r2SCAN+rVV10 run on Mo(110) with 5.4 Cl per nm² on its terrace, etch step *MoO2Cl + *Cl → MoO2Cl2(g) (the Mo is an adatom, and takes Cl from the terrace), 1.12 nm² cell finished: Mo-Cl separation at the saddle point (bond formed in the reaction) = 2.77 Å, Mo-Cl interatomic distance at the saddle point, shorter of two bonds the reaction breaks = 2.96 Å, Mo-Cl interatomic distance at the saddle point, longer of two bonds the reaction breaks = 4.34 Å, lower bound on the imaginary frequency of the transition state = 74 cm⁻¹
r2SCAN run on beta-Si3N4 in P6_3/m, substitutional carbon impurity at the nitrogen site complexed with hydrogen at an interstitial site, charge 0, Cs symmetry, atom: the defect's C, with 1 H and 3 Si as neighbours finished: highest local vibrational mode (LVM) frequency with only this atom allowed to move = 955 cm⁻¹, middle principal Einstein frequency of the atom with the rest of the lattice held fixed = 895 cm⁻¹, lowest vibrational wavenumber from the single-atom partial Hessian (all other atoms frozen) = 880 cm⁻¹
r2SCAN ΔSCF on r2SCAN+rVV10 geometries run on adsorbate-free W(110), surface W atom (bonded to 10 W, and to O and C of the adsorbate; 0.1 Å above the adsorbate-free surface's top heavy atom; one of 2 alike) beside reacted CO2 (split into CO (on W) and O (on W)), coverage = 0.88/nm2 (remark: its lab check passed, but had no case like this; other products may be lower) finished: W 4f7/2 XPS peak position on a Fermi-referenced binding-energy scale calibrated with one measured line = 31.37 eV, ΔBE(W 4f7/2) vs. the substrate peak = -0.02 eV, initial-state W 4f7/2 chemical shift referenced to the substrate signal = 0.13 eV, ΔBE_final(W 4f7/2) vs. substrate peak = -0.15 eV
HSE06 on r2SCAN+rVV10 geometries run on freestanding (001)-oriented monoclinic HfO2 (P21/c) thin film with a thickness of 6 cation layers, 1 × 3 O removed and 1 × 2 N added per 26 Å² of each surface (remark: not checked against measurements) finished: E_surf (mean of both faces, relative to the crystal and free NH3 and H2O at 0 K) = 4.64 J/m2, E_rel w.r.t. bulk monoclinic P21/c, NH3(g) and H2O(g) at 0 K = 1273.8 meV per cation, formation energy from the clean slab per 2 N substituted for 3 O (NH3 consumed, H2O released, negative if exothermic) = 4.990 eV, absolute difference in E_vac between the top and bottom surfaces = 0.00 eV, shift in bulk-based ionization potential from the bare-slab value (averaged over both surfaces) = 0.31 eV
PBE0-D3(BJ)/SMD//B3LYP-D4 with no outer waters run on aqueous conversion of [Sc(C5H7O2)(H2O)5]²⁺ (capped trigonal prismatic, singlet, ligand bound by 2 carbonyl O) to [Sc(C5H7O2)(H2O)6]²⁺ (square antiprismatic, singlet, ligand bound by 2 carbonyl O), balanced by liquid water; ligand, in any protonation state: acetylacetonate (remark: not checked against measurements) finished: standard Gibbs free energy change at 25 °C = 16.9 kJ mol⁻¹
LC-ωPBE-D3(BJ)/SMD//B3LYP-D4 with no outer waters run on the aqueous equilibrium [Zn(H2O)6]²⁺ + NO2⁻ ⇌ [Zn(NO2)(H2O)4]⁺ + 2 H2O, ligand, in any protonation state: nitrite (remark: the same calculation in ωB97M-V/SMD missed its lab check; the method's mean absolute error on like measurements is 8.8 log units) finished: common logarithm of the equilibrium binding constant at 25 °C = 4.9
optB88-vdW on rev-vdW-DF2 geometries run on bare Cu(100) substrate, ordered monolayer of the thiol C18H38S (R-SH → RS* + ½ H2, R = octadecyl), Γ = 3.94 molecules nm⁻², 1/cell (remark: this kind of calculation missed its lab check; without the metal adatoms that real thiolates bind; such changes were mostly too negative; noisy by about 0.05 eV) finished: work function change upon coating = -1.52 eV
r2SCAN+rVV10 run on Y/W co-substituted Hf0.5Zr0.5O2 (monoclinic, P21/c) with cation fractions of 12.5% and 6.25%, respectively, fully relaxed Hf13Zr13Y4W2O64 supercell, one special quasi-random structure finished: mean static relative permittivity at constant strain = 19.6, ε_min^S (static, smallest principal value) = 15.6, intermediate principal value of the clamped static dielectric tensor = 20.7, largest principal static dielectric constant at fixed strain = 22.4
rev-vdW-DF2 run on Al(N(CH3)2)2(MeCp) adsorbed on Al/Sc-terminated Al3Sc(111) (remark: this method missed its lab check) finished: adsorption energy E_ads (negative = bound) = -2.19 eV, reaction energy to form it from solid aluminum and gaseous CH4, NH3 and H2 = 7.53 eV
one-shot HSE06 on r2SCAN+rVV10 orbitals and geometries run on a free-standing (100) film of 6 cation layers cut from monoclinic (P21/c) ZrO2, with 1 H2O taken up on each face per 28 Å² cell (remark: this method missed its lab check; sensitive to the arrangement of H; the k-mesh can miss a band edge) finished: bulk-referenced ionization potential (average of the two surfaces) = 7.65 eV
B3LYP-D4/C-PCM with no outer waters run on [VOF4(OH)]²⁻ anion in water, octahedral, S = 0 finished: O–H distance for the bond involving the most positive hydrogen atom = 0.973 Å, E_ZPE = 63.3 kJ mol⁻¹, co-ordination number of the vanadium centre = 6
PBEsol ΔSCF on r2SCAN+rVV10 geometries run on adsorbate-free Rh(111), surface Rh atom (bonded to 9 Rh, and to C of the adsorbate; 0.1 Å above the adsorbate-free surface's top heavy atom; one of 4 alike) beside intact adsorbed dicobalt hexacarbonyl tert-butylacetylene, coverage = 1.01/nm2 (remark: its lab check passed, but had no case like this; at best metastable, as a reacted form is lower) finished: Rh 3d5/2 XPS peak position on a Fermi-referenced binding-energy scale calibrated with one measured line = 307.00 eV, ΔBE(Rh 3d5/2) vs. the substrate peak = -0.22 eV
r2SCAN+rVV10 run on Al(111) + 1.2 Cl/nm² (adsorbed on the bare surface), reaction 1/2 Cl2(g) → Cl(surface), surface unit cell of 0.83 nm² (remark: this method missed its lab check) finished: ΔE_r averaged over coverage from 0 to this value = -2.23 eV
HSE06 (partly with r2SCAN force constants) + T-matrix and Boltzmann transport run on zinc-blende GaAs, substitutional sodium impurity at the gallium site, charge state -2, free-carrier scattering neglected, defect concentration 1 × 10²⁰ cm⁻³ (remark: the same calculation in r2SCAN missed its lab check on dopants that give free carriers; the defect's scattering is probably a little low) finished: average rate of phonon scattering by defects at 0.5 THz from bond-stiffness changes alone = 0.18 ns⁻¹, average rate of phonon scattering by defects at 1 THz from bond-stiffness changes alone = 8.9 ns⁻¹, average rate of phonon scattering by defects at 1.5 THz from bond-stiffness changes alone = 93 ns⁻¹, average rate of phonon scattering by defects at 2 THz from bond-stiffness changes alone = 100 ns⁻¹, average rate of phonon scattering by defects at 3 THz from bond-stiffness changes alone = 68 ns⁻¹, average rate of phonon scattering by defects at 4 THz from bond-stiffness changes alone = 20 ns⁻¹
DD-RSH-CAM run on ordered Hf0.5Zr0.5O2 in Cmmm, substitutional titanium impurity at the zirconium site (remark: less sure for a partly filled d or f shell; the carriers may be the host's own; a charge may not be stable; this method missed its lab check) finished: ε(2+/1+) − E_v = 1.09 eV, E_c − ε(2+/1+) = 5.36 eV, ε(1-/2-) − E_v = 5.84 eV, E_c − ε(1-/2-) = 0.61 eV
r2SCAN run on Ru in P6_3/mmc, free-standing (0001) nanofilm (thickness 0.21 nm), 1 monolayer, 300 K, transport along [11-20] (remark: not checked against measurements; magnetic here, unlike the bulk, perhaps spuriously) finished: ballistic electrical conductance per unit transverse length = 8.18 G₀/nm, ballistic conductance per unit area = 2.97 ×10¹⁵ S/m², bulk-normalized ballistic conductance per area = 2.04, CRTA conductivity divided by the bulk value at identical τ = 2.66, majority-spin fraction of the ballistic conductance = 36 %
DD-PBE0 on HSE06 geometries run on InGaZnO4 in P2/m, substitutional aluminum impurity at the gallium site complexed with fluorine at an interstitial site, Ga and Zn ordered in rows, charge 0, spin 1/2, about C1 symmetry, nucleus: Ga with 5 O at 1.87 to 2.14 Å, 3.44 Å from the atom with the most spin (remark: the isotropic part lacks core polarization) finished: ⁶⁹Ga isotropic hyperfine coupling = -32.6 MHz, Ga-69 dipolar hyperfine constant A_dip (A∥ = A_iso + 2A_dip) = 0.87 MHz
HSE06 run on a Si dangling bond (backed by one Ge, one O and one Si) near the interface of HfO2/SiO2 on Si0.75Ge0.25(001) strained to Si, 0.6 Å into the Si0.75Ge0.25 from interface 1, the upper (001) face of Si0.75Ge0.25 against SiO2 (remark: one site in one model) finished: integrated spin density in charge state +1 = 0.00 μB, length of the shortest bond formed by the Si atom, with O, charge state +1 = 1.608 Å, IAO charge of the Si atom, charge state +1 = 0.85 e
unimolecular rate theory on CCSD(T)//PBE0-D3(BJ) run on gaseous Al(CH2CHCH2)(CH3)2, 10 Pa in a N2 background of 100 Pa (remark: the same calculation in ωB97M-V missed its lab check on main-group rates) finished: log10 of the upper limit to the total single-step unimolecular decomposition rate in s⁻¹ at 100 °C = -13.4, log10 of the upper limit to the total single-step unimolecular decomposition rate in s⁻¹ at 200 °C = -7.8, log10 of the upper limit to the total single-step unimolecular decomposition rate in s⁻¹ at 300 °C = -4.1, log10 of the upper limit to the total single-step unimolecular decomposition rate in s⁻¹ at 400 °C = -1.5, conservative (lower-bound) decomposition temperature, total one-step unimolecular rate of 0.01 s⁻¹ = 380 °C
scalar-relativistic PBE0 run on an isolated pair of neutral Cd atoms, lowest electronic state found, head-on collision, by centre-of-mass energy (remark: not checked against measurements) finished: minimum interatomic separation R_min in a collision at 1 eV = 2.397 Å, minimum interatomic separation R_min in a collision at 3 eV = 2.113 Å, minimum interatomic separation R_min in a collision at 10 eV = 1.801 Å, minimum interatomic separation R_min in a collision at 30 eV = 1.527 Å, minimum interatomic separation R_min in a collision at 100 eV = 1.236 Å, minimum interatomic separation R_min in a collision at 300 eV = 0.970 Å
HSE06+rVV10 on r2SCAN+rVV10 geometries run on one In atom on a free-standing trigonal-prismatic (1H) WSe2 monolayer lacking one Se atom in the upper face and the Se atom directly beneath it (remark: the same calculation in r2SCAN+rVV10 missed its lab check; the saddle is unconfirmed) finished: E_TS − E_free atom for penetration through the sheet = 0.65 eV, ΔE_TS for passing through the sheet (ref. adatom on pristine sheet) = 1.53 eV
optB88-vdW//rev-vdW-DF2 run on CHCHCH on Si-terminated MnP-type RhSi(011), axes b < a < c (remark: the same calculation in rev-vdW-DF2 missed its lab check) finished: formation energy with CH4(g) and H2(g) as reference states = 3.04 eV
rev-vdW-DF2 run on SiH2Cl adsorbed on Si-terminated NbSi2(10-12) precovered with 5.2 I per nm², 1.53 nm² cell finished: minimum Si-Si bond length between adsorbate and surface = 2.36 Å, r(Si–H) within the adsorbate = 1.49 Å, r(Si–Cl) within the adsorbate = 2.09 Å
optB88-vdW//PBE0-D3(BJ) run on gas-phase reaction Al(CH3CH(CH2)CH3)Br2 → Al(CH3CH(CH2)CH3)Br + Br (remark: not checked against measurements) finished: Δ_rH(298 K) = 402.8 kJ mol⁻¹